## ZrS3/ZrNCl van der Waals heterostructure
r²SCAN+rVV10 with HSE06 band edges results
remark: this method failed a lab check: barrier for holes
valence band lineup (ZrNCl measured from ZrS3): -0.777 eV

## SrFI/HfSe3 van der Waals heterostructure
r²SCAN+rVV10 with HSE06 band edges results
remark: this method failed a lab check: barrier for holes
valence band lineup (HfSe3 measured from SrFI): 1.52 eV